formula	space group	system	theory	remark	result
one S atom on free-standing graphene with a single C vacancy whose 3 rim atoms are replaced by N	-	-	RPBE-D3(0) on r2SCAN+rVV10 geometries	barely checked against measurements	Eb (most stable site, vs. free atom, positive when bound) 1.94 eV; ΔE vs a pristine-sheet adatom (deepest site) -1.33 eV
Mo	Im-3m	H-P pair (interstitial H and P on Mo's site), 108-site supercell	PBEsol on rescaled r2SCAN geometries	not checked against measurements	binding energy (most stable structure identified, positive for attraction and negative for repulsion) 0.060 eV
aluminum	Fm-3m, no. 225	B_i-N_i defect pair, 108-site supercell, B–N distance 4.38 Å, no shared host neighbors, B coordinated by 6 Al and N by 4 Al	PBEsol on rescaled r2SCAN geometries	not checked against measurements	binding energy (positive for attraction) -0.031 eV
one strontium atom on an unsupported 1T-phase HfSe2 monolayer with one selenium vacancy on the upper side	-	-	r2SCAN+rVV10	this method missed its lab check	Eb at the lowest-energy site, relative to the free atom (positive = bound) 3.39 eV; adsorption energy at the most stable site relative to bulk Sr, negative if more stable than the bulk -1.41 eV; ΔE at the most stable site, relative to an adatom on the defect-free sheet 0.07 eV